First-principles data

| Formula | System | Method | Remark | Thermodynamic charge-state transition energy (+2/+1) measured from the valence band top of amorphous Si$_3$N$_4$ [eV] |
|---|---|---|---|---|
| N dangling bond (backed by two Si) with added H near the interface of SiO2 on Si3N4 (model 2) | 1.2 Å into the amorphous Si3N4 from interface 2 | TASK | one site in one model; one charge is only metastable; the glass itself may hold the carrier; a lower structure may be missing; the same calculation in HSE06 missed its lab check | -0.10 |